Calculated properties

Ga2AlAs3 (P3m1), +2% uniaxial strain along [11-20]; GGA-PBEsol (remark: without LO-TO splitting); highest Γ-point phonon frequency 361 cm-1
orthorhombic Hf₂N₅Nb₂W (#71); SevenNet-0 (machine-learned potential) (remark: without LO-TO splitting); highest Γ-point phonon frequency 616 cm-1